Compound & Space group & System & Method & Result \\
\hline
aluminum nitride & - & - & LDA & electron effective mass 0.31 m_e \\
MoTaW2 & P4mm & on the lattice of TiTaW2 & GGA-PBEsol & density of states within about 0.2 eV of the Fermi level 0.432 states/eV per atom; mean Fermi velocity 7.333 10⁵ m/s; Drude plasma energy (mean over directions) 7.236 eV; Drude plasma energy (in the basal plane) 7.318 eV; Drude plasma energy (along c) 7.069 eV; resistivity times mean free path, ρλ (mean over directions) 8.503 10⁻¹⁶ Ω m² \\
body-centered cubic rubidium & - & - & TPSS & density of states within about 0.4 eV of the Fermi level 0.913 states/eV per atom \\
tetragonal In2AlN2As & I-4m2 & - & GGA-PBEsol & density of states within about 0.2 eV of the Fermi level 0.121 states/eV per atom; shear modulus (Hill average) 29.03 GPa; Young's modulus (Hill average) 80.07 GPa; elastic constant C11 165.6 GPa; elastic constant C12 93.49 GPa; elastic constant C13 97.34 GPa \\
tetragonal NbTa2VC4 & P4/mmm & - & r²SCAN & density 10.73 g/cm³; mean distance to the nearest neighbour 2.204 Å; lattice constant a 4.407 Å; lattice constant c 4.411 Å; mean distance from the Nb site to its 6 nearest neighbours 2.204 Å \\
Ti2AgAl & P3m1 & - & GGA-PBE & mean Fermi velocity 2.574 10⁵ m/s \\
tetragonal Ge2Sn & I41/amd & - & PET-OMAD-S (machine-learned potential) & elastic constant C44 34.83 GPa; Poisson's ratio (Hill average) 0.283; Vickers hardness (empirical estimate) 4.071 GPa; longitudinal speed of sound in a polycrystal 4.028 km/s; transverse speed of sound in a polycrystal 2.217 km/s; elastic Debye temperature 246.3 K \\
trigonal AlBPSb & P3m1 & 12 GPa & GGA-PBEsol & volume 17.4 Å³/atom \\